DFT results

- GeO6Zr2 in C2: DFT (PBE) (remark: doubtful) hole eff. mass (directional harmonic avg.) 3.556 m₀
- As4CMoW4 in P3m1, (11-20) plane strained biaxially by -2.25%: PET-MAD-S 1.6 (machine-learned potential) atomic volume 14.5 Å³/atom
- As2Ga3P in I-4m2: HSEsol theoretical Eg (direct) 1.377 eV
- AsBrHg2 in R3m: SevenNet-0 (machine-learned potential) lowest optical phonon frequency at Γ (imaginary shown as negative) 21.34 cm-1
- Ag2GeLi4Zn in R3m, -0.75% axial strain in the [0001] direction: DFT (PBEsol) density of electronic states g(E) within roughly 0.2 eV on either side of the Fermi level 0.251 states/eV per atom, strain energy 0.287 meV/atom, axial stress under uniaxial loading (tensile positive) -0.779 GPa
- GeO4Si in P6_3mc: MACE-MPA-0 (machine-learned potential) atomic volume 19.2 Å³/atom
- marcasite-type FeP2 in Pnnm: PET-OMat-S (machine-learned potential) atomic volume 12.7 Å³/atom
- Mo2NbSe8W in Pmm2: rev-vdW-DF2 formation energy from the elements -0.66 eV atom⁻¹
- LaFeAl2O6 in R32: DFT (PBE) (remark: not the ground state) theoretical electronic band gap 0.74 eV
- OSr2Te in R-3m: SevenNet-0 (machine-learned potential) atomic volume 26.6 Å³/atom
- ZnGeO3 in Pnma: DFT (PBEsol) atomic volume 9.4 Å³/atom
- F7HgLiMn2 in Imma: PBE+U atomic volume 13.9 Å³/atom
- tungsten disulfide, sheet, uniaxial strain εyy = +3.2%, y in-plane and ⊥ shortest lattice vector: DFT (PBE) theoretical electronic band gap 1.54 eV
- HfN in P63/mmc: optB86b-vdW density of electronic states g(E) within roughly 0.2 eV on either side of the Fermi level 0.260 states/eV per atom, average electron speed at the Fermi level 4.999 10⁵ m/s
- CdSn3O4 in P4mm: DFT (LDA) theoretical electronic band gap 0.46 eV
- S2SiSnTe2 in Pm: PBE+D3(BJ) density of electronic states g(E) within roughly 0.2 eV on either side of the Fermi level 0.374 states/eV per atom